Simulation summary

Ti3Sn7O20 [Cmmm]
functional: G0W0 with the Bethe-Salpeter equation (from r2SCAN)
computed optical gap E_opt from G_0W_0 plus the Bethe-Salpeter equation: 3.52 eV
lowest direct excitonic transition energy from G₀W₀ and the Bethe–Salpeter equation: 3.52 eV
computed excitonic binding energy entering the optical bandgap: 0.61 eV

forsterite (Mg2SiO4) [Pnma]
functional: G0W0 with the Bethe-Salpeter equation (from r2SCAN)
computed optical gap E_opt from G_0W_0 plus the Bethe-Salpeter equation: 7.68 eV
lowest direct excitonic transition energy from G₀W₀ and the Bethe–Salpeter equation: 7.68 eV
computed excitonic binding energy entering the optical bandgap: 0.72 eV
observed: band gap = 8.4 eV (forsterite, single crystal)

alpha-selenium(IV) oxide
functional: G0W0 with the Bethe-Salpeter equation (from r2SCAN)
remark: estimated for the indirect exciton, with the direct one at 5.08 eV
computed optical gap E_opt from G_0W_0 plus the Bethe-Salpeter equation: 4.80 eV

Ba2WO3F4 [Cc]
functional: G0W0 with the Bethe-Salpeter equation (from r2SCAN)
computed optical gap E_opt from G_0W_0 plus the Bethe-Salpeter equation: 4.54 eV
lowest direct excitonic transition energy from G₀W₀ and the Bethe–Salpeter equation: 4.54 eV
computed excitonic binding energy entering the optical bandgap: 1.76 eV

AgSbSeO2F6 [P21/c]
functional: G0W0 with the Bethe-Salpeter equation (from r2SCAN)
computed optical gap E_opt from G_0W_0 plus the Bethe-Salpeter equation: 2.31 eV
lowest direct excitonic transition energy from G₀W₀ and the Bethe–Salpeter equation: 2.31 eV
computed excitonic binding energy entering the optical bandgap: 2.29 eV

ordered In0.2Al0.8Sb [Imm2]
functional: G0W0 with the Wannier-Mott model (from r2SCAN)
remark: with the binding by the Wannier-Mott model
computed optical gap E_opt from G_0W_0 plus the Bethe-Salpeter equation: 1.81 eV
lowest direct excitonic transition energy from G₀W₀ and the Bethe–Salpeter equation: 1.86 eV

CaSiTeO6 [P312]
functional: G0W0 with the Bethe-Salpeter equation (from r2SCAN)
remark: estimated for the indirect exciton, with the direct one at 5.73 eV
computed optical gap E_opt from G_0W_0 plus the Bethe-Salpeter equation: 5.43 eV

PON [I212121]
functional: G0W0 with the Bethe-Salpeter equation (from r2SCAN)
remark: estimated for the indirect exciton, with the direct one at 7.50 eV
computed optical gap E_opt from G_0W_0 plus the Bethe-Salpeter equation: 6.97 eV